Computed values

LiAg3Cl4 (space group C2/m); PBE; mean distance from the Cl site to its 6 nearest neighbours: 2.761 Å